First-principles data

According to r²SCAN+U, Sr3CrO5 (Pmmm) (remark: the magnetic order is undecided) has a largest atomic moment of 1.66 μB, a magnetisation of 0.00 T, a size of the spin polarisation at Fermi level of 0.0 % and a lead of parallel spins over the best other order of -4 meV per magnetic atom.
At the GGA-PBE level, Eu2O2H (R3m) shows a largest atomic moment of 6.61 μB, a magnetisation of 2.09 T, a size of the spin polarisation at Fermi level of 89 % and a lead of parallel spins over the best other order of 1 meV per magnetic atom.